DFT results

## MgCdZnSe3 in Imm2, (010) surface, 8.3 Å film
DFT-PBEsol results
surface energy σ: 0.4 J/m^2

## Ca4Zr3TaN8 in R-3m, arsenic incorporated on the nitrogen sublattice (next to 3 Ca and 3 Zr), 1/16 substitution
r²SCAN+D3(BJ) results
substitution energy: 4.1 eV

## ScTeS in Cmcm, neutral Te-on-Sc antisite, 36-atom cell, from the pure elements
optPBE-vdW results
remark: doubtful: it includes the strain energy of another functional's geometry
defect formation energy: 5.0 eV

## In2GaAs2Sb in P-3m1, silicon incorporated on the gallium sublattice, 1/4 substitution
PET-OMat-S (machine-learned potential) results
substitution energy: 0.4 eV